Computed values

Crystal & Symmetry & Method & Polycrystalline longitudinal elastic wave velocity vl [km s⁻¹] & Isotropic aggregate VS [km s⁻¹] & Debye temperature derived from elastic moduli [K] \\
\hline
ordered Al1.5Ga0.5NP & Cmm2 & GGA-PBEsol & 7.808 & 4.285 & 577.6 \\